{"formula": "CuAuI2", "sg": "Cccm", "xc": "r2SCAN+rVV10", "lowest Γ-point optical vibrational wavenumber [cm-1]": 16, "highest zone-centre phonon wavenumber with the longitudinal-optical (LO) correction [cm-1]": 209}
{"formula": "CaGa3", "sg": "I41/amd", "case": "wavelength: 633, thickness: 10", "xc": "r2SCAN+rVV10", "metric chroma (C*)": 0.00, "solar absorptance αs (flat surface) [%]": 41, "visible light transmittance of a film 10 nm thick [%]": 16, "spectral width of the hyperbolic region [eV]": 0.58, "difference in reflectivity between polarization directions at a wavelength of 633 nm [points]": 2}
{"formula": "K2Li2Be3F10", "sg": "Fdd2", "xc": "DFT-r2SCAN", "high-frequency relative permittivity": 1.79}
{"formula": "Zr2COI2", "sg": "P2/c", "xc": "r2SCAN+D4", "atomic volume [A^3/atom]": 25}
{"formula": "Al4CrO5(OH)5", "sg": "Pnma", "xc": "r2SCAN+rVV10, an upper bound", "potential well depth ΔE of the polar state [meV/atom]": 0.0, "barrier height ΔE for switching the polarization from +P to −P [meV/atom]": 0.0}
{"formula": "Al5Zr19N24", "sg": "P3m1", "xc": "DFT-r2SCAN", "D_calc [g/cm³]": 6.47, "cohesive energy Ec [eV atom⁻¹]": 6.85, "electronic DOS g(EF) [per eV per atom]": 0.26}
{"formula": "iron tetraphosphide", "sg": "P2_1/c", "xc": "DFT-PBE", "E_form [eV atom⁻¹]": -0.4}
{"formula": "manganese(III) chloride", "sg": "R3", "xc": "r2SCAN+rVV10", "electron effective mass [m₀]": 18.77}
{"formula": "WMo2S6", "sg": "Cm", "xc": "r2SCAN+D4", "electron DOS mass [m₀]": 2.02, "minimum interband spacing to the next-higher band over near-edge electron states [eV]": 0.25, "effective electron mass mn* in the direction of lowest mass [m₀]": 0.43, "electron effective mass in the heaviest direction [m₀]": 31.88, "splitting between the lowest and next conduction bands at the conduction band minimum [eV]": 0.29, "hole density-of-states effective mass [m₀]": 0.81}
{"formula": "alpha-calcium pentafluoroaluminate", "xc": "r2SCAN+rVV10", "D_calc [g/cm³]": 2.98, "energy above the lowest-energy combination of other phases [meV/atom]": 14, "cohesive energy Ec [eV atom⁻¹]": 5.54}
{"formula": "wurtzite lithium chloride", "xc": "DFT-r2SCAN", "D_calc [g/cm³]": 1.72, "cohesive energy Ec [eV atom⁻¹]": 3.51, "lab value": "LiCl (Fm-3m): density = 2.07 g/cm³ (theoretical density); LiCl (NaCl type, Fm-3m): cohesive energy = 3.58 eV per atom"}
{"formula": "Sc3Ti2N5", "sg": "R-3m", "xc": "DFT-r2SCAN", "atomic volume [A^3/atom]": 10}
{"formula": "Cs3Ag3As2", "sg": "R-3m", "case": "temperature: 600, doping: 19", "xc": "DFT-PBEsol", "conductivity mass of electrons (n = 10¹⁹ cm⁻³, T = 600 K) [m₀]": 0.48, "Nv*K* (n-type, 10¹⁹ cm⁻³, 600 K)": 2.9, "best-axis power factor S²σ at optimal electron doping at 600 K for a relaxation time of 10 fs [μW/(cm K²)]": 55.5, "conductivity effective mass m*c for 10¹⁹ cm⁻³ p-type doping at 600 K [m₀]": 1.62, "complexity factor at 600 K under 10¹⁹ cm⁻³ hole doping": 2.4, "maximum p-type power factor along the best axis at 600 K (τ = 10 fs) [μW/(cm K²)]": 30.4}
{"formula": "TaOCl2", "sg": "C2/m", "xc": "HSE06+D3", "computed direct gap Eg^dir [eV]": 1.92, "D_calc [g/cm³]": 5.73}
{"formula": "NaGaCl4", "sg": "P212121", "xc": "DFT-HSE06", "computed band gap [eV]": 5.9}
{"formula": "Cs2HfF6", "sg": "P-3m1", "case": "gap: HSE06, wavelength: 589, thickness: 500", "xc": "an independent-particle absorption spectrum (r2SCAN, shifted to HSE06's gap)", "computed optical absorption edge minus bandgap [eV]": 0.17, "polarization anisotropy of the absorption onset [eV]": 0.09}
{"formula": "Ir4ZnAl3", "sg": "Im-3m", "xc": "phonons alone in r2SCAN, at 300 K", "r2SCAN electron mean free path at 300 K [nm]": 75.3}
{"formula": "LiCd3", "sg": "I4/mmm", "case": "wavelength: 300, thickness: 10", "xc": "PBEsol, for the best-conducting or the mean polarisation", "lowest plasmon energy ħω_p (highest-conductivity or averaged polarization) [eV]": 8.12}
{"formula": "Ti2NH", "sg": "R-3m", "xc": "isotropic Eliashberg theory in PBEsol", "isotropic Migdal–Eliashberg critical temperature [K]": 0.0}
{"formula": "Ta6InGa", "sg": "Pm-3", "xc": "DFT-r2SCAN", "D_calc [g/cm³]": 14.72, "energy above the lowest-energy combination of other phases [meV/atom]": 104, "cohesive energy Ec [eV atom⁻¹]": 6.63, "electronic DOS g(EF) [per eV per atom]": 1.52}
{"formula": "NaPbSCl", "sg": "P4/mmm", "xc": "r2SCAN, of the electrons alone, at long wavelengths", "index of refraction": 2.779, "double refraction": 0.905}
{"formula": "NaSrBrCl2", "sg": "P6_3mc", "xc": "DFT-r2SCAN", "E_form [eV atom⁻¹]": -2.4}
{"formula": "Ti4Ag7Ga5", "sg": "P4/mmm", "xc": "r2SCAN+rVV10", "signed spin polarisation of the current (majority +, minority −) [%]": 0.0, "root-mean-square band velocity at EF [10⁵ m/s]": 5.38, "lowest Drude plasma frequency in any crystal direction [eV]": 3.43, "ρλ figure of merit [10⁻¹⁶ Ω m²]": 14.2, "ρλ along the best axis [10⁻¹⁶ Ω m²]": 11.7, "resistivity scaling figure of merit ρ0 × λ (worst axis) [10⁻¹⁶ Ω m²]": 24.1}
{"formula": "NaAlSiO4", "sg": "P1", "xc": "r2SCAN+rVV10", "E_form [eV atom⁻¹]": -3.0, "lab value": "NaAlSiO4 (phase not stated): formation enthalpy = -2092.8 kJ/mol, or -3.0986 eV/atom (298 K)"}
{"formula": "Sc3ZnC", "sg": "Pm-3m", "case": "wavelength: 633, thickness: 10", "xc": "r2SCAN, from the optical spectrum", "ħω_p (Drude) [eV]": 2.36}
{"formula": "zirconium carbosulfide", "sg": "R-3m", "xc": "DFT-r2SCAN", "E_form [eV atom⁻¹]": -1.5}
{"formula": "CuBe2GaS4", "sg": "I-4", "xc": "DFT-HSE06", "computed band gap [eV]": 3.4}
{"formula": "Ag3VO4", "sg": "R3c", "xc": "DFT-r2SCAN", "magnetization M [μ_B/atom]": 0.0}
{"formula": "rhombohedral La2NiMnO6", "sg": "R-3", "xc": "r2SCAN+U", "electron effective mass [m₀]": 1.29}
{"formula": "gallium antimonate", "sg": "Cmmm", "xc": "an optimally tuned hybrid with spin-orbit coupling", "computed band gap [eV]": 4.0}
{"formula": "SrPd3Be2", "sg": "P6/mmm", "xc": "DFT-r2SCAN", "intrinsic (phonon-limited) resistivity along the easy transport direction at 300 K [μΩ cm]": 5.09, "electrical resistivity anisotropy ratio (max/min)": 3.52, "Ziman resistivity ρe-ph at T = 77 K (r²SCAN) [μΩ cm]": 1.47, "r2SCAN phonon-limited TCR at 300 K [% per K]": 0.388, "Drude momentum relaxation time at T = 300 K calculated with r²SCAN [fs]": 17.4, "intraband plasma energy at the r2SCAN level [eV]": 5.37}
{"formula": "CsAc(CO3)2", "sg": "R-3m", "xc": "DFT-r2SCAN", "D_calc [g/cm³]": 4.39, "cohesive energy Ec [eV atom⁻¹]": 5.92}